DFT results

crystal & space group & theory & shear modulus (Hill average) [GPa] & Young's modulus (Hill average) [GPa] & Poisson's ratio (Hill average) & Vickers hardness (empirical estimate) [GPa] & longitudinal speed of sound in a polycrystal [km/s] & transverse speed of sound in a polycrystal [km/s] \\
\hline
Al$_{3}$AsP$_{2}$ & Imm2 & PET-OMat-S+D3(BJ) (machine-learned potential) & 43.86 & 111.9 & 0.276 & 6.623 & 7.032 & 3.913 \\